DFT results

Within r2SCAN+U and HSE06, CrTiSnO6 [P42nm] (remark: has imaginary modes) is found to have an ion-clamped dielectric constant of 6.04, a refractive index of 2.46, an optical birefringence of 0.007, a R (below E_g) of 0.178, a high-frequency polarizability α_∞ of 14.4 Å³ per formula unit and a highest polar longitudinal optical phonon frequency of 822 1/cm. GeSb₄Te₆S [P3̄m1, #164] was studied in r2SCAN and r2SCAN+rVV10, where its ion-clamped dielectric constant equals 35.0, its ionic dielectric constant equals 304, its refractive index equals 5.91, its optical birefringence equals 1.665, its R (below E_g) equals 0.505 and its high-frequency polarizability α_∞ equals 80.2 Å³ per formula unit.